Calculated properties

Calculations on the CF3CHO/Ir(111) adsorption system with optB88-vdW//rev-vdW-DF2 (remark: the same calculation in rev-vdW-DF2 missed its lab check) yield an adsorption energy ΔE_ads (exothermic negative) of -1.15 eV and a formation energy with H2O(g), CH4(g), HF(g) and H2(g) as reference species of 3.53 eV.